Computed values

alpha-aluminum trifluoride (R3̄c), chromium interstitial
functional: DFT-r2SCAN
remark: the guest may have taken a host atom's site
minimum Cr–F interatomic distance in charge state +3: 1.85 Å
minimum Cr–F interatomic distance in charge state -1: 2.06 Å
minimum Cr–F interatomic distance in charge state -2: 2.08 Å